First-principles data

r2SCAN gives EuPdIn (P-62m) a net magnetic moment of 0.0 μB/atom.
r2SCAN predicts that SrIrPdGe2 (I-4m2) has a states at Fermi level with spin-orbit coupling of 0.58 per eV per atom.
r2SCAN gives rhombohedral Sc2VCo3 (R-3m) a states at the Fermi level per eV per atom of its element (Sc 3d) of 0.41, a states at the Fermi level per eV per atom of its element (V 3d) of 0.90 and a states at the Fermi level per eV per atom of its element (Co 3d) of 0.58.
r2SCAN gives orthorhombic SrCoNb2N4 (Cmcm) a net magnetic moment of 0.0 μB/atom.
r2SCAN predicts that orthorhombic calcium bismuth titanate (CaBi4Ti4O15) (Cmc2_1) has a hydrostatic bulk modulus of 92.1 GPa.
r2SCAN+rVV10 predicts that orthorhombic PtSbTe (Pmn2_1) has an absorption of a small sphere in water (400 to 700 nm) of 11 μm²/μm³ and an absorption of a small sphere in water (700 to 1350 nm) of 7.7 μm²/μm³.
r2SCAN gives rhombohedral LaCoNi2 (R-3m) an interband ε2 (0.5 eV) of 56, an interband ε2 (0.75 eV) of 43, an interband ε2 (1 eV) of 29, an interband ε2 (1.25 eV) of 28, an interband ε2 (1.5 eV) of 26 and an interband ε2 (2 eV) of 21.
r2SCAN predicts that orthorhombic La2CuAsS5 (Cmc2_1) has a r2SCAN gap without the coupling of 0.82 eV.
r2SCAN+U gives monoclinic BiCrBO5 (C2/c) a sizes of spin moments (with spin-orbit coupling, Cr) of 1.84 μB and a net spin moment (with spin-orbit coupling) of 2.00 μB per formula unit.
r2SCAN predicts that orthorhombic MgHf6Zr (Amm2) has a states at the Fermi level per eV per atom of its element (Hf 5d) of 0.55 and a states at the Fermi level per eV per atom of its element (Zr 4d) of 0.75.
r2SCAN+U predicts that orthorhombic CuNiCrO4 (Imma) has an electrons per atom (filled shells, Cu 3d) of 9.2, a band centre from the Fermi level (filled shells, Cu 3d) of -3.50 eV, an electrons per atom (filled shells, Ni 3d) of 8.1, a band centre from the Fermi level (filled shells, Ni 3d) of -3.43 eV, an electrons per atom (filled shells, Cr 3d) of 4.0 and a band centre from the Fermi level (filled shells, Cr 3d) of -2.70 eV.
r2SCAN shifted to the HSE06 gap predicts that tetragonal Nb4Co5Bi5 (I-4) has a refractive index at 589 nm (across c) of 6.49 and a refractive index at 589 nm (along c) of 6.64.